DFT results

| Compound | Symmetry | Method | Remark | Formation enthalpy [eV/atom] |
|---|---|---|---|---|
| WMo$_{2}$Ru$_{2}$ | I4mm, tetragonal | PET-OMat-S (machine-learned potential) | - | 0.16 |
| Pt4Ag3Sn | I4/mmm | r2SCAN+rVV10 | - | -0.17 |
| Lu$_{2}$IrCrO$_{8}$ | Cmmm, orthorhombic | MS-B86bl | doubtful: it includes the strain energy of another functional's geometry | -1.91 |
| HgInAsSe | R3m, rhombohedral | DFT (r2SCAN) | - | -0.34 |
| MoRh | Pmma, orthorhombic | DFT (r2SCAN) | - | -0.19 |
| ordered Ta$_{0.25}$Nb$_{0.75}$C | Pm-3m, cubic | DFT (r2SCAN) | - | -0.71 |
| Cu$_{12}$Si$_{5}$ | R32, rhombohedral | DFT (r2SCAN) | - | 0.02 |
| La$_{3}$Ru$_{2}$Zn$_{4}$ | C2/m, monoclinic | DFT-PBEsol | - | -0.25 |
| FeCo3Ni3 | I4mm | PET-OMat-S (machine-learned potential) | - | -0.01 |
| UAsTe | P4/nmm | SevenNet-l3i5 (machine-learned potential) | - | -0.66 |
| CsRb2AsO4 | I-42m | hybrid DFT (HSE06) | - | -1.71 |
| C$_{6}$H$_{4}$Br$_{2}$O$_{2}$Te | Pc, monoclinic | MS0 | doubtful: it includes the strain energy of another functional's geometry | -0.11 |
| ZrAu$_{5}$Ag$_{2}$ | I4/mmm, tetragonal | LAK | - | -0.22 |
| ordered Ti$_{2}$Sn$_{0.5}$Si$_{0.5}$C | P-6m2, hexagonal | MS-PBEl | doubtful: it includes the strain energy of another functional's geometry | -0.79 |
| Co2Sn | P63/mmc | LAK | doubtful: it includes the strain energy of another functional's geometry | 0.45 |
| Zr$_{3}$Ru$_{4}$Ge$_{4}$ | Immm, orthorhombic | PET-OMAD-S (machine-learned potential) | - | -0.65 |
| Mo3Co4Ni5 | P4/mmm | MACE-MPA-0 (machine-learned potential) | - | 0.03 |
| V$_{3}$GaN | Cmcm, orthorhombic | DFT-PBEsol | - | -0.80 |
| Sc$_{2}$Pt$_{6}$B | Fm-3m, cubic | DFT-PBEsol | - | -0.96 |
| Mn$_{2}$V$_{3}$AlS$_{8}$ | R-3m, rhombohedral | DFT-PBEsol | - | -0.86 |
| Pd$_{9}$CoSn$_{2}$ | P4/mmm, tetragonal | DFT (r2SCAN) | - | -0.30 |
| In4SnSb2Se | Ama2 | DFT-PBEsol | - | -0.10 |
| Ge$_{2}$H$_{4}$O$_{2}$SSe | Pc, monoclinic | MS-PBEl | doubtful: it includes the strain energy of another functional's geometry | -0.23 |
| SrAgAs | P-6m2, hexagonal | revTPSS | - | -0.74 |
| SrMgAg$_{2}$In$_{2}$ | P-3m1, trigonal | PET-OMat-S (machine-learned potential) | - | -0.30 |
| ScAuV$_{2}$O$_{7}$ | C2, monoclinic | r2SCAN-L | - | -2.42 |
| Sr$_{2}$CN$_{2}$Cl$_{2}$ | P-3m1, trigonal | PET-MAD-S 1.6 (machine-learned potential) | - | -1.77 |
| TaZrSTe$_{3}$ | P3m1, trigonal | r2SCAN+rVV10 | - | -0.85 |
| NbCrPt$_{6}$ | P4/mmm, tetragonal | BEEF-vdW | doubtful: it includes the strain energy of another functional's geometry | -0.41 |
| BaAl$_{2}$ZrO$_{6}$ | R32, rhombohedral | RPA@r2SCAN | - | -3.19 |
| Cd$_{2}$As$_{2}$O$_{7}$ | P-1, triclinic | rSCAN | - | -1.45 |
| Ru$_{5}$Pt$_{2}$Ni | R-3m, rhombohedral | SCAN+rVV10 | doubtful: it includes the strain energy of another functional's geometry | 0.38 |